scheelite GdVO4 by r²SCAN -> net magnetization 0.0 Bohr magnetons per atom
Ca2Mo3O8 in P-1 by r2SCAN+U -> net magnetization 0.2 Bohr magnetons per atom
SrPdF5 in C2/c by r²SCAN -> net magnetization 0.0 Bohr magnetons per atom
ZrFeP in Pnma by r²SCAN -> net magnetization 0.0 Bohr magnetons per atom
RbAuUTe3 in Cmcm by r2SCAN+rVV10 -> net magnetization 0.0 Bohr magnetons per atom
CaCoOS in P63mc by r²SCAN -> net magnetization 0.0 Bohr magnetons per atom
Ba3Ru2IrO9 in R-3m by r²SCAN -> net magnetization 0.0 Bohr magnetons per atom
beta-MnO2 in P42/mnm by r2SCAN+U -> net magnetization 0.0 Bohr magnetons per atom
TaVO4 in I41md by r2SCAN+U -> net magnetization 0.3 Bohr magnetons per atom
GaVO3 in Cmcm by r2SCAN+U -> net magnetization 0.0 Bohr magnetons per atom
Mn2TiS6 in P-3m1 by r2SCAN+rVV10 -> net magnetization 0.7 Bohr magnetons per atom
Y2MnCrO6 in P21/c by r2SCAN+U -> net magnetization 0.0 Bohr magnetons per atom
Sr3CaMnO6 in R-3c by r2SCAN+U -> net magnetization 0.0 Bohr magnetons per atom
Ba2Cu2P2Te2O13 in C2/c by r²SCAN -> net magnetization 0.0 Bohr magnetons per atom
K2MnF5·H2O in P21/m by r2SCAN+U -> net magnetization 0.0 Bohr magnetons per atom
MnTiO3 in Pnma by r2SCAN+U -> net magnetization 0.0 Bohr magnetons per atom
CuNiF6 in R-3 by r2SCAN+U -> net magnetization 0.1 Bohr magnetons per atom
VZnGa2 in I-4m2 by r²SCAN -> net magnetization 0.3 Bohr magnetons per atom
BaMn2O4(O2)2 in Fddd by r²SCAN -> net magnetization 0.0 Bohr magnetons per atom
Y6C2N in C2/m by r2SCAN+rVV10 -> net magnetization 0.1 Bohr magnetons per atom
Ba3Cu2O5 in Immm by r²SCAN -> net magnetization 0.0 Bohr magnetons per atom
NaYNiWO6 in P21 by r2SCAN+U -> net magnetization 0.0 Bohr magnetons per atom
TaMoO4 in Cmmm by r2SCAN+U -> net magnetization 0.0 Bohr magnetons per atom
BaMgNiF6 in P-31c by r2SCAN+U -> net magnetization 0.2 Bohr magnetons per atom